| compound | case | functional | remark | result |
|---|---|---|---|---|
| bare (100)-oriented copper surface | ordered monolayer of the amine C4H11N (R-NH2 → RNH2*, R = butyl) | optB88-vdW on rev-vdW-DF2 geometries | not checked against measurements; a small difference, which magnifies errors; at one density or more, not every molecule is bonded to the surface | reaction energy per added molecule (on going from 3.94 to 4.51 per nm², negative if favourable) -1.0 eV; reaction energy per added molecule (on going from 4.51 to 5.26 per nm², negative if favourable) -0.3 eV |
| Mo (110), bare | inhibitor layer of methanesulfonic acid (bound by MeSO3H → CH3SO3* + ½ H2), supercell area of 1.54 nm² | rev-vdW-DF2//r²SCAN+rVV10 | r2SCAN+rVV10 missed its lab check on layers' densities and losses | reaction energy per added molecule (from 0 to 0.7 per nm²) -2.50 eV; reaction energy per added molecule (from 0.7 to 1.3 per nm²) -2.50 eV; reaction energy per added molecule (from 1.3 to 2 per nm²) -2.52 eV; reaction energy per added molecule (from 2 to 2.6 per nm²) -2.39 eV; reaction energy per added molecule (from 2.6 to 3.3 per nm²) -2.45 eV; reaction energy per added molecule (from 3.3 to 3.9 per nm²) -2.53 eV |
| bare (110)-oriented tungsten surface | ordered monolayer of the alcohol C4H10O (R-OH → RO* + ½ H2, R = butyl) | rev-vdW-DF2 | not checked against measurements; a small difference, which magnifies errors | reaction energy per added molecule (on going from 3.54 to 4.04 per nm², negative if favourable) -1.5 eV; reaction energy per added molecule (on going from 4.04 to 4.72 per nm², negative if favourable) -0.9 eV |
| bare monoclinic HfO2(-111) | ordered monolayer of the thiol C12H10S (R-SH → RS* + H*, R = biphenyl-4-yl, H* on a surface anion) | BEEF-vdW on rev-vdW-DF2 geometries | not checked against measurements; a small difference, which magnifies errors; at one density or more, protons moved, so the layer isn't quite the equation's product | reaction energy per added molecule (on going from 2.29 to 4.58 per nm², negative if favourable) -0.2 eV |